Calculated properties

reaction CH3CH2OH* + F* → CH3CH2O* + HF* on the Ru(0001) surface by harmonic transition-state theory on r2SCAN+rVV10//rev-vdW-DF2 (remark: the same calculation in rev-vdW-DF2 missed its lab check on barriers; a lower minimum lies just before the saddle) => log10 of the forward rate constant in s⁻¹ (200 °C, per site at unit coverages) 11.3, log10 of the forward rate constant in s⁻¹ (300 °C, per site at unit coverages) 11.6, log10 of the forward rate constant in s⁻¹ (400 °C, per site at unit coverages) 11.8
the reaction CH3CH(CH3)NCCH2* → CH3CH(CH3)N* + CH2C* on Al/Ni-terminated NiAl(110) by harmonic transition-state theory on RPBE//rev-vdW-DF2 => log10 of the forward rate constant in s⁻¹ (200 °C) 0.9, log10 of the forward rate constant in s⁻¹ (300 °C) 3.0, log10 of the forward rate constant in s⁻¹ (400 °C) 4.5, log10 of the backward rate constant in s⁻¹ (300 °C, per site at unit coverages) 0.2, log10 of the reaction probability per collision from the gas (300 °C) -13.2
H–N bond scission of NH* to H* + N* over Co(0001) by harmonic transition-state theory on optB88-vdW//rev-vdW-DF2 (remark: the same calculation in rev-vdW-DF2 missed its lab check on barriers) => log10 of the forward rate constant in s⁻¹ (200 °C) 1.6, log10 of the forward rate constant in s⁻¹ (300 °C) 3.6, log10 of the forward rate constant in s⁻¹ (400 °C) 5.1, log10 of the backward rate constant in s⁻¹ (300 °C, per site at unit coverages) 3.8
SiH2N(CH3)2* → SiHN(CH3)2* + H* on the Si-terminated C54-TiSi2(111) surface by harmonic transition-state theory on RPBE//rev-vdW-DF2 => log10 of the forward rate constant in s⁻¹ (200 °C) 5.6, log10 of the forward rate constant in s⁻¹ (300 °C) 6.9, log10 of the forward rate constant in s⁻¹ (400 °C) 7.8, log10 of the backward rate constant in s⁻¹ (300 °C, per site at unit coverages) 5.5
W(C2H5)F(a) → W(C2H5)(a) + F(a) on the W(110) facet by harmonic transition-state theory on r2SCAN+rVV10//rev-vdW-DF2 (remark: the same calculation in rev-vdW-DF2 missed its lab check on barriers) => log10 of the forward rate constant in s⁻¹ (200 °C) 0.5, log10 of the forward rate constant in s⁻¹ (300 °C) 2.6, log10 of the forward rate constant in s⁻¹ (400 °C) 4.1, log10 of the backward rate constant in s⁻¹ (300 °C, per site at unit coverages) 10.2
MoSi2(10-11) surface reaction SiI2CH3* → SiICH3* + I* (hexagonal crystal structure, Si-terminated slab) by harmonic transition-state theory on r2SCAN+rVV10//rev-vdW-DF2 (remark: the same calculation in rev-vdW-DF2 missed its lab check on barriers; the surface itself rearranges) => log10 of the forward rate constant in s⁻¹ (200 °C) 11.1, log10 of the forward rate constant in s⁻¹ (300 °C) 11.4, log10 of the forward rate constant in s⁻¹ (400 °C) 11.6, log10 of the backward rate constant in s⁻¹ (300 °C, per site at unit coverages) 3.5
the reaction MoO2(NH2)* → MoO2* + NH2* on Mo/N-terminated β-Mo2N(001) by harmonic transition-state theory on rev-vdW-DF2 (remark: this method missed its lab check on barriers) => log10 of the forward rate constant in s⁻¹ (200 °C) 6.3, log10 of the forward rate constant in s⁻¹ (300 °C) 7.5, log10 of the forward rate constant in s⁻¹ (400 °C) 8.4, log10 of the backward rate constant in s⁻¹ (300 °C, per site at unit coverages) 7.1
reaction HMe-amd* → Me-amd* + H* on Ni/Si-terminated NiSi(111), HMe-amd: N,N'-dimethylacetamidine, Me-amd: N,N'-dimethylacetamidinate by harmonic transition-state theory on RPBE//rev-vdW-DF2 => log10 of the forward rate constant in s⁻¹ (200 °C) 6.9, log10 of the forward rate constant in s⁻¹ (300 °C) 8.1, log10 of the forward rate constant in s⁻¹ (400 °C) 8.9, log10 of the backward rate constant in s⁻¹ (300 °C, per site at unit coverages) 2.5, log10 of the reaction probability per collision from the gas (300 °C) -4.1
the reaction CH3N* → CH2N* + H* on Rh(111) by harmonic transition-state theory on r2SCAN+rVV10//rev-vdW-DF2 (remark: the same calculation in rev-vdW-DF2 missed its lab check on barriers; the slab's lower magnetic state isn't used) => log10 of the forward rate constant in s⁻¹ (200 °C) 5.1, log10 of the forward rate constant in s⁻¹ (300 °C) 6.5, log10 of the forward rate constant in s⁻¹ (400 °C) 7.4, log10 of the backward rate constant in s⁻¹ (300 °C, per site at unit coverages) 6.2
the reaction Ni(CH2CHCH2)(Cp)* + H* → Ni(CH2CHCH2)* + CpH* on Si-terminated NiSi2(111) by harmonic transition-state theory on RPBE//rev-vdW-DF2 (remark: the path may rise further; only an estimate, as no saddle converged) => log10 of the forward rate constant in s⁻¹ (200 °C, per site at unit coverages) 2.1, log10 of the forward rate constant in s⁻¹ (300 °C, per site at unit coverages) 4.1, log10 of the forward rate constant in s⁻¹ (400 °C, per site at unit coverages) 5.6, log10 of the backward rate constant in s⁻¹ (300 °C, per site at unit coverages) -6.6
surface reaction Al(CH3CH(CH3)O)(CH3)(ads) → Al(CH3)(ads) + CH3CH(CH3)O(ads) on the Al termination of Al3Ti(110) by harmonic transition-state theory on r2SCAN+rVV10//rev-vdW-DF2 (remark: the same calculation in rev-vdW-DF2 missed its lab check on barriers; the saddle has no imaginary mode on a rigid slab) => log10 of the forward rate constant in s⁻¹ (200 °C) 6.3, log10 of the forward rate constant in s⁻¹ (300 °C) 7.4, log10 of the forward rate constant in s⁻¹ (400 °C) 8.1, log10 of the backward rate constant in s⁻¹ (300 °C, per site at unit coverages) 10.0
surface reaction Al(CH3)2Cl(ads) + RhCl(CO)2(ads) → Al(CH3)2Cl2(ads) + Rh(CO)2(ads) on Al/Rh-terminated RhAl(110) by harmonic transition-state theory on optB88-vdW//rev-vdW-DF2 (remark: the same calculation in rev-vdW-DF2 missed its lab check on barriers; close to its periodic image, so may depend on the cell's size; only an estimate, as no saddle converged; further bonds break past the saddle) => log10 of the forward rate constant in s⁻¹ (200 °C, per site at unit coverages) 5.9, log10 of the forward rate constant in s⁻¹ (300 °C, per site at unit coverages) 7.0, log10 of the forward rate constant in s⁻¹ (400 °C, per site at unit coverages) 7.8, log10 of the backward rate constant in s⁻¹ (300 °C, per site at unit coverages) 1.7
reaction MoO2Br2* + Al* → MoO2Br* + AlBr* on the Mo(111) surface by harmonic transition-state theory on rev-vdW-DF2 (remark: this method missed its lab check on barriers) => log10 of the forward rate constant in s⁻¹ (200 °C, per site at unit coverages) 4.7, log10 of the forward rate constant in s⁻¹ (300 °C, per site at unit coverages) 6.1, log10 of the forward rate constant in s⁻¹ (400 °C, per site at unit coverages) 7.1, log10 of the backward rate constant in s⁻¹ (300 °C, per site at unit coverages) 5.0
reaction BF* + H* → HF* + B* on Ir(211) by harmonic transition-state theory on optB88-vdW//rev-vdW-DF2 (remark: the same calculation in rev-vdW-DF2 missed its lab check on barriers) => log10 of the forward rate constant in s⁻¹ (200 °C, per site at unit coverages) -8.3, log10 of the forward rate constant in s⁻¹ (300 °C, per site at unit coverages) -4.5, log10 of the forward rate constant in s⁻¹ (400 °C, per site at unit coverages) -1.8, log10 of the backward rate constant in s⁻¹ (300 °C, per site at unit coverages) 10.8
CH3C(CH2)NC(CH3)NC(CH2)CH3* -> CH3C(CH2)NC(CH3)NC(CH2)CH2* + H* on δ-Ni2Si(100) with Ni termination, in the b < a < c setting by harmonic transition-state theory on RPBE//rev-vdW-DF2 => log10 of the forward rate constant in s⁻¹ (200 °C) 3.9, log10 of the forward rate constant in s⁻¹ (300 °C) 5.4, log10 of the forward rate constant in s⁻¹ (400 °C) 6.5, log10 of the backward rate constant in s⁻¹ (300 °C, per site at unit coverages) 8.0
the reaction Al(C2H5)2Cl* → Al(C2H5)2* + Cl* on Al/Ir-terminated IrAl(110) by harmonic transition-state theory on rev-vdW-DF2 (remark: this method missed its lab check on barriers) => log10 of the forward rate constant in s⁻¹ (200 °C) 10.0, log10 of the forward rate constant in s⁻¹ (300 °C) 10.5, log10 of the forward rate constant in s⁻¹ (400 °C) 10.8, log10 of the backward rate constant in s⁻¹ (300 °C, per site at unit coverages) 11.8, log10 of the reaction probability per collision from the gas (300 °C) 0.0